Calculated properties

Task: estimate the PBEsol result for Li₃In₂ [R-3m, no. 166].
Answer: near-Fermi-level density of states (DOS, window half-width ≈ 0.2 eV) 0.218 states/eV per atom

Q: What does PBE give for gallium monophosphide (GaP) [P6₃mc, no. 186] (lattice fixed to that of GaAs)?
A: The lowest optical-branch frequency at the BZ center (negative for an imaginary mode) is 82.68 1/cm.